Simulation summary

formula	space group	case	method	remark	result
monoclinic hafnium oxide	P2₁/c	substitutional Al impurity at the Hf site paired with a missing O atom (Al_Hf–v_O), ground-state configuration in each charge state	r2SCAN	the supercell may bias an open shell's anisotropy; not checked against measurements	slope of the formation energy with tensile biaxial strain in the (001) plane (charge 0) 111 meV/%; slope of the formation energy with tensile strain under uniaxial stress along [100] (charge 0) 7 meV/%
IGZO	P2/m	substitutional N impurity at the O site (N_O), Ga and Zn ordered in rows, charge 0, spin 1/2, on the O site with 2 Ga and 2 Zn at a mean 2.03 Å, about Cs symmetry, nucleus: Zn with 4 O at 1.95 to 1.99 Å, 2.5 Å from the atom with the most spin	HSE06	the isotropic part lacks core polarization	isotropic ⁶⁷Zn hyperfine coupling a -16.5 MHz; axial ⁶⁷Zn hyperfine coupling b (A∥ = a + 2b) 2.48 MHz
the reaction Mo((CH3)3CN)(N(CH3)2)* → Mo((CH3)3CN)* + N(CH3)2* on Mo(110)	-	-	harmonic transition-state theory on rev-vdW-DF2	this method missed its lab check on barriers; a bond is so stretched that an adsorbate may be little more than its pieces; a ligand is bound by another atom than usual	log10 of the backward rate constant in s⁻¹ (300 °C, per site at unit coverages) 6.0
aqueous reaction H3PO4 + [Ga(OH)3(NH2)]⁻ → NH3 + [P(O)(OH)2(OGa(OH)3)]⁻	-	1 M in pure H2O, no dissociation, no explicit solvent waters	ωB97M-V/SMD//B3LYP-D4	checked against only a few measurements	Gibbs energy of reaction at 25 °C -103.8 kJ/mol; electronic energy of reaction -126.1 kJ/mol
subsurface interstitial H under the Si-terminated MnP-type RhSi(011) surface	-	axes b < a < c, 1.3 H atoms/nm², most stable site 2.15 to 4.3 Å deep	rev-vdW-DF2	-	largest displacement of a host atom 0.14 Å; strain energy of the host lattice 0.14 eV
bare TiN(100)	-	reaction MoCl5 → MoCl5* (between the inhibitors) at a full inhibitor layer of benzotriazole (bound by benzotriazole → C6H4N3* + ½ H2; 5.0 per nm²), less one molecule per cell,, 1.78 nm² cell	rev-vdW-DF2//r2SCAN+rVV10	not checked against measurements; its electronic state is in doubt; the adsorbed precursor is ionized, so this holds only at about one per cell; the top may be a constrained point on the way into the layer	activation barrier (from the adsorbed state) 1.66 eV
gaseous CuCp(N2)	-	name: (cyclopentadienyl)(dinitrogen)copper	B2GP-PLYP-D3(BJ)//ωB97X-D3(BJ)	not checked against measurements; a structure keeps a stray imaginary mode	adiabatic ionization energy 7.72 eV
aqueous reaction Si(NHSiH₃)₂(OH)-NHSiH₃ + OH⁻ (Si–N scission, SiN_x cluster model)	-	associative alternative to the lowest reaction path identified, at 1 M etchant with 3 more explicit waters	LC-ωPBE-D3(BJ)/SMD//B3LYP-D4	this method missed its lab check; ωB97M-V's Si-N barriers are far below those from measured etch rates	Gibbs energy barrier at 25 °C (largest rise from the reactants or any minimum reached first) 64.1 kJ/mol